First-principles data

At the HSEsol level, Ga2AlAs3 [Imm2] shows a calculated smallest direct gap of 1.88 eV and a ρ$_{calc}$ of 4.84 g/cm^3.

At the AMSET without the carriers' screening of phonons (r2SCAN's bands fitted to HSE06's, with spin-orbit coupling) level, Cu$_{2}$BeSnTe$_{4}$ [I$\bar{4}$, tetragonal] shows a thermoelectric power from AMSET for 10¹⁹ electrons/cm³ at 600 K of -330 μV/K and an electron POP scattering rate at 600 K (undoped crystal) of 21.7 per ps.